First-principles data

BaNb2O6 (Pbam), (100) surface, 12.1 Å film
functional: HSEsol
remark: doubtful: it includes the strain energy of another functional's geometry
surface energy: 0.79 J/m²